compound & case & method & remark & vertical charge transition level above the VBM of amorphous InGa$_{3}$Zn$_{2}$O$_{8}$ (charge 0 → +1) [eV] & E$_{rel}$ (q: 0 → +1, after the vertical transition) [eV] & ΔQ between the relaxed geometries of charge states +1 and 0 [amu^½ Å] \\
\hline
interstitial C near the a-Al$_{2}$O$_{3}$/a-InGa$_{3}$Zn$_{2}$O$_{8}$ interface & 0.8 Å into the amorphous InGa3Zn2O8 from interface 2, bonded to 1 Ga + 2 O at charge +2, bonded to 1 Ga + 1 In + 1 O at charge 0 & hybrid DFT (HSE06) & one site in one model; one charge is only metastable; the glass itself may hold the carrier; this method missed its lab check; includes rebonding & 1.39 & 1.55 & 11.2 \\